DFT results

When orthorhombic Ba2MgBi2 in Cmc21 is calculated with r²SCAN shifted to the HSE06 gap+SOC, the refractive index at 589 nm (along a) is 3.93, the refractive index at 589 nm (along b) is 3.76 and the refractive index at 589 nm (along c) is 3.72.

We ran r²SCAN shifted to the HSE06 gap+SOC on RaTlBi in P3m1 and found that its refractive index at 589 nm (across c) is 3.58 and its refractive index at 589 nm (along c) is 3.59.